Sc5AsS4 (space group Immm) by r2SCAN+rVV10 -> density 3.93 g/cm³, energy above competing phases 12 meV/atom, cohesive energy 5.68 eV/atom, states at Fermi level 0.47 per eV per atom